First-principles data

## Hf5TiC5 [#12]
r²SCAN results
average interband ε₂ between 800 and 2500 nm: 20

## LiCaSn [#187]
r²SCAN results
average interband ε₂ between 800 and 2500 nm: 7.4

## Ta4Nb4Tc [I4/mmm]
r²SCAN results
average interband ε₂ between 800 and 2500 nm: 38

## Y4GaAsSe2 [#10]
r²SCAN results
average interband ε₂ between 800 and 2500 nm: 19

## YbOs2Si2 [#139]
r²SCAN results
average interband ε₂ between 800 and 2500 nm: 31

## MnRhGe [#189]
r²SCAN results
average interband ε₂ between 800 and 2500 nm: 26

## La2RhAs2 [#194]
r2SCAN+rVV10 results
average interband ε₂ between 800 and 2500 nm: 18

## Hf2CSb [#166]
r²SCAN results
average interband ε₂ between 800 and 2500 nm: 31